V3NbC4 (Cmmm, orthorhombic) | r2SCAN | calculated band gap 0.00 eV
Hf2SiN4 (Pm, monoclinic), on the lattice of Ge2SiN4 | LDA | calculated band gap 0.64 eV